First-principles data

crystal & symmetry & case & functional & result & experimental value \\
\hline
CdHgZnTe3 & Imm2 & (010) surface, 9.2 Å film & DFT (PBE) & nearest-neighbor distance averaged over all atoms 2.734 Å; film thickness t from the outermost nuclear positions 7.408 Å; minimum atomic pair distance r$_{min}$ 2.624 Å & - \\
YSc2AlN4 & C2/m & (010) surface, 4.8 Å film & DFT (PBE) & conduction band minimum below the vacuum level 2.88 eV & - \\
BaCa(110) slab & Pm-3m & thickness t = 13.1 Å & WC & work function φ 1.11 eV & - \\
wurtzite beryllium oxide(10-10) slab & - & thickness t = 7.0 Å & AM05 & calculated minimum direct band gap 6.144 eV & bulk BeO (P63mc): band gap = 10.59 eV (ground-state structure, not zinc-blende; at Γ) \\